{"formula": "Sc2FeAl3", "sg": "P63/mmc", "xc": "r²SCAN", "main component Vzz of the EFG tensor at Sc [×10²¹ V/m²]": 1.50, "scandium electric field gradient (EFG) asymmetry parameter": 0.03, "unsigned quadrupole coupling constant (QCC) of Sc [MHz]": 8.00, "highest pure quadrupole resonance frequency of scandium [MHz]": 1.71, "main component Vzz of the EFG tensor at Fe [×10²¹ V/m²]": -2.56, "iron electric field gradient (EFG) asymmetry parameter": 0.33}